Within rVV10, TiPt₂S₃Se₃ (Cm, monoclinic) (-2.25% biaxial strain in the (001) plane, other dimensions held) is found to have a total energy per atom referenced to zero strain of 12.09 meV/atom and a ⟨σ∥⟩ (tension positive) of -4.259 GPa.
Within DFT-PBEsol, SiC (Imm2, orthorhombic) (-1.6% biaxial strain in the (100) plane) is found to have a total energy per atom referenced to zero strain of 9.734 meV/atom and a ⟨σ∥⟩ (tension positive) of -9.136 GPa.
Within DFT (r2SCAN), Sn2SiGe5 (Cm) (+3% biaxial strain in the (001) plane, other dimensions held) is found to have a total energy per atom referenced to zero strain of 20.05 meV/atom and a ⟨σ∥⟩ (tension positive) of 3.955 GPa.
MgSe (R3m, rhombohedral) (+1.6% uniaxial strain along [1-100]) was studied in DFT-PBEsol, where its total energy per atom referenced to zero strain equals 0.859 meV/atom and its uniaxial stress σ (positive in tension) equals 0.683 GPa.
Al₃As₂Sb (P3m1, trigonal) (-1% biaxial strain in the (0001) plane) was studied in PBEsol+D3, where its total energy per atom referenced to zero strain equals 2.218 meV/atom and its ⟨σ∥⟩ (tension positive) equals -1.454 GPa.
MnCo₄Ga₃ (R3̄m, rhombohedral) (-1.2% biaxial strain in the (0001) plane) was studied in HISS (remark: doubtful), where its total energy per atom referenced to zero strain equals 2.365 meV/atom and its ⟨σ∥⟩ (tension positive) equals -2.416 GPa.
β-PtO2 (Pnnm) (-1.5% uniaxial strain along [001]) was studied in AM05, where its total energy per atom referenced to zero strain equals 2.720 meV/atom and its uniaxial stress σ (positive in tension) equals -5.213 GPa.
LiScC (F-43m) (-1% uniaxial strain along [111]) was studied in DFT (r2SCAN), where its total energy per atom referenced to zero strain equals 0.551 meV/atom and its uniaxial stress σ (positive in tension) equals -1.296 GPa.
Sr₂AlNbO₆ (I4/m, tetragonal) (+1.2% uniaxial strain along [110]) was studied in MACE-MPA-0+D3(BJ) (machine-learned potential), where its total energy per atom referenced to zero strain equals 1.206 meV/atom and its uniaxial stress σ (positive in tension) equals 2.648 GPa.
tetragonal ZrO₂ (-1% biaxial strain in the (100) plane) was studied in rigid-ion Morse (force field) (remark: doubtful), where its total energy per atom referenced to zero strain equals 3.904 meV/atom and its ⟨σ∥⟩ (tension positive) equals -5.799 GPa.
In₃BN₃P (P3m1, trigonal) (+1% biaxial strain in the (11-20) plane) was studied in N12, where its total energy per atom referenced to zero strain equals 2.366 meV/atom and its ⟨σ∥⟩ (tension positive) equals 2.783 GPa.
rhombohedral graphite (C) (R3̄m, rhombohedral) (-3.6% biaxial strain in the (0001) plane) was studied in rev-vdW-DF2, where its total energy per atom referenced to zero strain equals 97.96 meV/atom and its ⟨σ∥⟩ (tension positive) equals -53.96 GPa.
Ag₂CO₃ (P2₁/m, monoclinic) (+1.5% biaxial strain in the (010) plane, other dimensions held) was studied in PET-OMat-S+D3(BJ) (machine-learned potential), where its total energy per atom referenced to zero strain equals 2.334 meV/atom and its ⟨σ∥⟩ (tension positive) equals 1.893 GPa.
Within DFT (r2SCAN), RbPtO₆Cl (P312, trigonal) (+0.5% uniaxial strain along [0001]) is found to have a total energy per atom referenced to zero strain of 0.079 meV/atom and a uniaxial stress σ (positive in tension) of 0.341 GPa.
ScGa₂AlN₄ (Amm2, orthorhombic) (-0.75% uniaxial strain along [100]) was studied in WC, where its total energy per atom referenced to zero strain equals 0.517 meV/atom and its uniaxial stress σ (positive in tension) equals -1.775 GPa.
normal spinel MgAl₂O₄ (-1.6% biaxial strain in the (111) plane) was studied in rigid-ion Morse (force field), where its total energy per atom referenced to zero strain equals 6.340 meV/atom and its ⟨σ∥⟩ (tension positive) equals -6.897 GPa.
CoAsO4 (C2/m) (+2.4% biaxial strain in the (100) plane, other dimensions held) was studied in rVV10, where its total energy per atom referenced to zero strain equals 16.94 meV/atom and its ⟨σ∥⟩ (tension positive) equals 10.03 GPa.
Ba₄BiAsO₈ (Cmmm, orthorhombic) (+1.5% uniaxial strain along [100]) was studied in r²SCAN-L, where its total energy per atom referenced to zero strain equals 1.264 meV/atom and its uniaxial stress σ (positive in tension) equals 1.817 GPa.
Within SevenNet-0+D3(BJ) (machine-learned potential), MgCd2Zn2O5 (R3m) (+2% biaxial strain in the (10-10) plane) is found to have a total energy per atom referenced to zero strain of 4.971 meV/atom and a ⟨σ∥⟩ (tension positive) of 2.914 GPa.
Li₃YSc₂S₃Te₃ (P31m, trigonal) (+1.6% biaxial strain in the (10-10) plane) was studied in DFT-PBEsol, where its total energy per atom referenced to zero strain equals 3.128 meV/atom and its ⟨σ∥⟩ (tension positive) equals 1.286 GPa.
Within PBEsol+D3(BJ), MgTe (R3m, rhombohedral) (+1% biaxial strain in the (0001) plane, other dimensions held) is found to have a total energy per atom referenced to zero strain of 1.758 meV/atom and a ⟨σ∥⟩ (tension positive) of 0.871 GPa.
wurtzite ZnO (P6₃mc, hexagonal) (+5.4% shear strain between [1-100] and [11-20]) was studied in Tersoff (force field), where its total energy per atom referenced to zero strain equals 4.500 meV/atom and its tangential stress equals 1.964 GPa.
gurimite (Ba₃V₂O₈) (+1.5% uniaxial strain along [1-100]) was studied in r²SCAN+D3(BJ)-ATM+SOC, where its total energy per atom referenced to zero strain equals 0.898 meV/atom and its uniaxial stress σ (positive in tension) equals 1.213 GPa.
Within DFT (r2SCAN), RbTaF₆ (Fm3̄m, cubic) (+3% uniaxial strain along [111], other dimensions held) is found to have a total energy per atom referenced to zero strain of 1.053 meV/atom and a uniaxial stress σ (positive in tension) of 0.422 GPa.
InSn (P4/mmm, tetragonal) (-2% uniaxial strain along [100]) was studied in optPBE-vdW (remark: doubtful: the k-mesh, or the interpolation on it, may be too coarse), where its total energy per atom referenced to zero strain equals 2.377 meV/atom and its uniaxial stress σ (positive in tension) equals -1.331 GPa.
InGa₂AsSb₂ (P3m1, trigonal) (-4.5% biaxial strain in the (10-10) plane) was studied in MACE-MPA-0 (machine-learned potential), where its total energy per atom referenced to zero strain equals 33.27 meV/atom and its ⟨σ∥⟩ (tension positive) equals -3.977 GPa.
Within r²SCAN+rVV10, Mo₄S₃SeTe₄ (P3m1, trigonal) (+0.8% biaxial strain in the (0001) plane) is found to have a total energy per atom referenced to zero strain of 1.776 meV/atom and a ⟨σ∥⟩ (tension positive) of 1.567 GPa.
Within DFT (LDA), InSb-I (+2% uniaxial strain along [110], other dimensions held) is found to have a total energy per atom referenced to zero strain of 3.128 meV/atom and a uniaxial stress σ (positive in tension) of 1.537 GPa.
Mg₂Y₆Ga₃Si (I4mm, tetragonal) (-2.4% biaxial strain in the (001) plane, other dimensions held) was studied in MACE-MPA-0 (machine-learned potential), where its total energy per atom referenced to zero strain equals 10.52 meV/atom and its ⟨σ∥⟩ (tension positive) equals -3.048 GPa.
ordered Sr₀.₅Ca₀.₅Sb₂ (P1̄, triclinic) (+1% biaxial strain in the (001) plane, other dimensions held) was studied in HISS, where its total energy per atom referenced to zero strain equals 1.913 meV/atom and its ⟨σ∥⟩ (tension positive) equals 0.967 GPa.
Ba₂WO₅ (Pnma, orthorhombic) (+3.6% uniaxial strain along [100], other dimensions held) was studied in DFT (r2SCAN) (remark: doubtful: two programs disagree under PBEsol), where its total energy per atom referenced to zero strain equals 7.028 meV/atom.
bct Si (I4/mmm, tetragonal) (+1.5% uniaxial strain along [001]) was studied in DFT-PBEsol, where its total energy per atom referenced to zero strain equals 2.394 meV/atom and its uniaxial stress σ (positive in tension) equals 2.392 GPa.